Calculated properties

We ran DFT (r2SCAN) on perovskite KCuF3 (space group I4/mcm) (remark: the highest polar mode's) and found that its TO phonon at Γ is 492 cm⁻¹.
When Pd(IO3)2 (space group Pbca) is calculated with BLYP (remark: it relaxed far from the starting structure), the formation energy is -0.21 eV/atom.